{"compound": "La6InTe5", "space_group": "#12", "method": "r2SCAN+rVV10", "volume [Å³/atom]": 34}